amorphous Nb72Ge14Zr14 oxide was studied in r²SCAN with HSE06's shift (remark: a learned potential made the glass), where its calculated Tauc band gap equals 4.156 eV and its index of refraction at 633 nm equals 2.126.
Within r²SCAN with HSE06's shift, a-Si25.4B5.8Ge3.1O65.7 (remark: a learned potential made the glass) is found to have a calculated Tauc band gap of 6.123 eV and an index of refraction at 633 nm of 1.474.
Within r²SCAN with HSE06's shift, a-Ta12.2Ti10.3Zr8.8O68.7 (remark: a learned potential made the glass) is found to have a calculated Tauc band gap of 4.291 eV and an index of refraction at 633 nm of 2.238.
a-Si–B–Al–O–N (23.7 at.% Si, 9.1 at.% B, 6.7 at.% Al, 39.3 at.% O and 21.2 at.% N) was studied in r²SCAN with HSE06's shift (remark: a learned potential made the glass), where its calculated Tauc band gap equals 5.477 eV and its index of refraction at 633 nm equals 1.682.